First-principles data

substrate-free ultrathin film of anatase-type TiO$_2$ (parent space group I41/amd, (101) orientation, 6 cation layers), 2×1 cell, bare, doped with 2 Nd for Ti and 1 O vacancy per 39 Å² cell, dopants in the second cation layer / r²SCAN+rVV10 (remark: this method missed its lab check; includes a move of the O vacancy to the surface) / segregation energy from the film's middle (negative if favorable): -0.162 eV per Nd